First-principles data

orthorhombic SrCo$_{2}$Si$_{2}$O$_{7}$ in Pmn2$_{1}$, No. 31; PBE+U; lattice constant a: 13.14 Å; lattice constant b: 5.031 Å; lattice constant c: 4.978 Å
GaBNSb in P-6m2; r2SCAN+D3(BJ); density of states within about 0.2 eV of the Fermi level: 0.044 states/eV per atom
trigonal ordered Ge$_{0.2}$Si$_{0.8}$C in P3m1, No. 156; PET-MAD-S 1.6 (machine-learned potential); lowest optical phonon at the zone centre (negative if imaginary): 133.7 cm⁻¹
tetragonal barium zirconium tin oxide Ba$_{2}$ZrSnO$_{6}$ in P4/mmm, No. 123, +2.4% biaxial strain in the (110) plane; SevenNet-0 (machine-learned potential); volume: 16 Å³ per atom